DFT results

half-Heusler TiCoSb (F-43m), at 2 GPa | PBEsol | mean atomic volume: 16 A^3/atom
V3BiSb (R-3m), (0001) in-plane biaxial strain of -0.5% | PET-OMat-S (machine-learned potential) | mean atomic volume: 18 A^3/atom